Simulation summary

compound & space group & system & method & remark & E_surf [J/m²] \\
\hline
Ag8Pd (1 0 0) surface & I4/mmm & film 8.6 angstroms in thickness & EAM (force field) & - & 1.10 \\
CuZr4As (1 0 1) surface & P4/mcc & film 8.3 angstroms in thickness & r²SCAN+SOC & doubtful: it includes the strain energy of another functional's geometry & 1.72 \\
Nb2Ru & P-3m1 & (10-10) surface, 7.8 Å film & MS1 & doubtful: it includes the strain energy of another functional's geometry & 2.82 \\
CuLa6Se5 (0 1 0) surface & C2/m & film 19.1 angstroms in thickness & HSEsol & doubtful: it includes the strain energy of another functional's geometry & 0.96 \\
Zn3HgSe4 (11-20) surface & P3m1 & film 10.1 angstroms in thickness & r2SCAN & - & 0.26 \\
Mo2W3Nb4 (10-10) surface & P-3m1 & film 11.7 angstroms in thickness & SevenNet-l3i5 (machine-learned potential) & - & 3.06 \\
Pb5S3Te2 (0 1 0) surface & R-3m & film 6.5 angstroms in thickness & HISS & doubtful: it includes the strain energy of another functional's geometry & 0.51 \\
Pb3Mg2S3Se2 (11-20) surface & R3m & film 6.0 angstroms in thickness & AM05 & doubtful: it includes the strain energy of another functional's geometry & 0.62 \\
RhFeTa4 (1 0 1) surface & P4/mcc & film 7.8 angstroms in thickness & r²SCAN-L & doubtful: it includes the strain energy of another functional's geometry & 2.59 \\
Ta2Nb4CN5 & C2/m & (100) surface, 16.9 Å film & LDA & doubtful: it includes the strain energy of another functional's geometry & 2.98 \\
Co8N & Fm-3m & (111) surface, 8.2 Å film & PBEsol & - & 2.60 \\
NiHf2C (1 1 0) surface & Cmcm & film 13.1 angstroms in thickness & HISS & doubtful: it includes the strain energy of another functional's geometry & 2.85 \\
Rh4LaGe2 (1 0 0) surface & P4_2/mnm & film 11.6 angstroms in thickness & HSE06 & doubtful: it includes the strain energy of another functional's geometry & 1.78 \\
TiV2N & P4/nmm & (100) surface, 4.5 Å film & r2SCAN & - & 2.83 \\
Zn2Rh2Y (1 0 0) surface & P4/mbm & film 10.8 angstroms in thickness & MACE-MPA-0 (machine-learned potential) & - & 1.43 \\
SnCdTlKTe4 (0 1 0) surface & I222 & film 12.6 angstroms in thickness & r²SCAN+SOC & - & 0.18 \\
CaSrBa2 (1 1 0) surface & P4mm & film 10.1 angstroms in thickness & r2SCAN & - & 0.37 \\
AlScGe (1 0 0) surface & Cmcm & film 7.9 angstroms in thickness & PET-OMat-S (machine-learned potential) & - & 1.16 \\
Ag2ClBr (0 1 0) surface & Fmm2 & film 11.8 angstroms in thickness & WC & doubtful: it includes the strain energy of another functional's geometry & 0.11 \\
Ti4HfN4 (0 0 1) surface & I4/m & film 4.2 angstroms in thickness & r²SCAN+SOC & - & 1.63 \\
AgIr2Mg3 (1 1 0) surface & P4/mmm & film 6.7 angstroms in thickness & r²SCAN+rVV10 & - & 1.87 \\
Zn5S2SeTe2 & Cm & (010) surface, 6.0 Å film & PBEsol & - & 0.40 \\
WV2Si6 (0 0 1) surface & C222 & film 6.4 angstroms in thickness & MACE-MPA-0 (machine-learned potential) & - & 1.85 \\
CaMg4Ag2 & P42/mnm & (001) surface, 9.1 Å film & PET-OMAD-S (machine-learned potential) & - & 0.81 \\
AlGa2Ca4 (10-11) surface & R-3m & film 8.7 angstroms in thickness & LDA & doubtful: it includes the strain energy of another functional's geometry & 0.91 \\
MnCrSb2O8 (1 0 0) surface & Cmmm & film 9.6 angstroms in thickness & r²SCAN+rVV10 & not the ground state; doubtful: it includes the strain energy of another functional's geometry & 1.95 \\
Cu4Ni3 (0 0 1) surface & C2/m & film 5.2 angstroms in thickness & r²SCAN+rVV10 & doubtful: it includes the strain energy of another functional's geometry & 2.39 \\
Sc3Te2Se2 (1 1 0) surface & C2/m & film 11.1 angstroms in thickness & MACE-MPA-0 (machine-learned potential) & - & 0.53 \\
Ag4Zr (1 1 0) surface & I4/m & film 9.2 angstroms in thickness & PBEsol & - & 1.44 \\
In2Al2PAs3 & P3m1 & (11-20) surface, 8.2 Å film & HSE06 & - & 0.52 \\
3R-CuScO2 (11-20) surface & - & film 8.0 angstroms in thickness & r2SCAN & - & 1.23 \\
MnFe7 & I4/mmm & (100) surface, 3.9 Å film & HISS & doubtful: it includes the strain energy of another functional's geometry & 1.88 \\